columbite-type NiV2O6 [Pbcn] by r²SCAN+U with independent particles and r²SCAN+U's gap, where absorption reaches 1 per μm (remark: by direct transitions alone, 0.19 eV above the indirect gap) => photon energy at which the absorption coefficient reaches 1 μm⁻¹ 2.33 eV
In2Mo3O12 [Pbcn], gap: HSE06, wavelength: 589, thickness: 500 by r²SCAN with independent particles and HSE06's gap, where absorption reaches 1 per μm (remark: by direct transitions alone, 0.07 eV above the indirect gap) => photon energy at which the absorption coefficient reaches 1 μm⁻¹ 5.70 eV
MnZrO3 (manganese zirconium oxide) [R3c], gap: own, wavelength: 370, thickness: 500 by r²SCAN with independent particles and r²SCAN's gap, where absorption reaches 1 per μm (remark: by direct transitions alone, 0.04 eV above the indirect gap) => photon energy at which the absorption coefficient reaches 1 μm⁻¹ 2.91 eV
LiSrAs (lithium strontium arsenide) [Pnma] by an independent-particle absorption spectrum (r²SCAN, shifted to HSE06's gap) (remark: 0.51 eV above the gap) => photon energy at which the absorption coefficient reaches 1 μm⁻¹ 2.19 eV
AuInSe2 [I-42m], gap: G0W0, wavelength: 248, thickness: 500 by r²SCAN with independent particles and G0W0's gap, where absorption reaches 1 per μm (remark: by direct transitions alone, 0.37 eV above the indirect gap) => photon energy at which the absorption coefficient reaches 1 μm⁻¹ 2.97 eV
ordered Mg0.75Zn0.25Te [P-43m] by r²SCAN with independent particles and G0W0's gap, where absorption reaches 1 per μm => photon energy at which the absorption coefficient reaches 1 μm⁻¹ 3.50 eV
CsTaSBr4 [C2] by r²SCAN with independent particles and HSE06's gap, where absorption reaches 1 per μm (remark: by direct transitions alone, 0.23 eV above the indirect gap) => photon energy at which the absorption coefficient reaches 1 μm⁻¹ 3.46 eV
double perovskite Ba2NiMoO6 [Fm-3m] by r²SCAN+U with independent particles and r²SCAN+U's gap, where absorption reaches 1 per μm (remark: by direct transitions alone, 0.19 eV above the indirect gap) => photon energy at which the absorption coefficient reaches 1 μm⁻¹ 2.96 eV
RbLuZnSe3 (rubidium lutetium zinc selenide) [Cmcm], gap: own, wavelength: 589, thickness: 500 by r²SCAN with independent particles and r²SCANh's gap, where absorption reaches 1 per μm => photon energy at which the absorption coefficient reaches 1 μm⁻¹ 3.38 eV
AsInS3 [Cmc21], gap: own, wavelength: 1064, thickness: 500 by r²SCAN with independent particles and HSEsol's gap, where absorption reaches 1 per μm (remark: by direct transitions alone, 0.71 eV above the indirect gap) => photon energy at which the absorption coefficient reaches 1 μm⁻¹ 2.16 eV
pyrochlore In2Mn2O7, gap: HSE06, wavelength: 589, thickness: 200 by r²SCAN+U with independent particles and HSE06's gap, where absorption reaches 1 per μm (remark: by direct transitions alone, 0.59 eV above the indirect gap) => photon energy at which the absorption coefficient reaches 1 μm⁻¹ 3.24 eV
silver bismuth tungstate [C2/m] by r²SCAN with independent particles and HSE06's gap, where absorption reaches 1 per μm (remark: by direct transitions alone, 0.15 eV above the indirect gap) => photon energy at which the absorption coefficient reaches 1 μm⁻¹ 4.12 eV